DFT results

MgZnGe₄O₁₀ (space group C2) by PBEsol => enthalpy of mixing ΔH_mix from the C2/c end members MgGe₂O₅ and ZnGe₂O₅ 0.207 meV atom⁻¹